- In2TeBr (R-3m): r2SCAN volume 32.6 Å³/atom
- HgI3 (Pmmn): r2SCAN+D4 volume 43.1 Å³/atom